Ti3Mg2O8 (001) surface (#2); r2SCAN; surface energy 0.92 J/m²
Sc5SbTe5 (101) surface (#12); r2SCAN+rVV10; surface energy 0.57 J/m²
Ga6Rh (101) surface (#68); r2SCAN; surface energy 0.72 J/m²
Bi2AlCs3 (001) surface (#14); r2SCAN+rVV10; surface energy 0.26 J/m²
GaSc2S4 (01-15) surface (#166); r2SCAN (remark: may be polar); surface energy 0.43 J/m²
WRb2OF6 (11-1) surface (#8); r2SCAN+U+rVV10; surface energy 0.15 J/m²
Mo3Al2N6 (0001) surface (#193); r2SCAN+rVV10 (remark: may be polar); surface energy 3.96 J/m²
Cu2VTe2 (I-42d), (100) surface; r2SCAN+rVV10 (remark: may be polar); surface energy 0.59 J/m²
ReBiO4 (102) surface (#63); r2SCAN; surface energy 1.03 J/m²
Y3S4 (310) surface (#221); r2SCAN; surface energy 0.83 J/m²
GaIn3Sr2As4 (01-11) surface (#156); r2SCAN (remark: may be polar); surface energy 0.73 J/m²
Ti5N2 (11-1) surface (#15); r2SCAN; surface energy 2.40 J/m²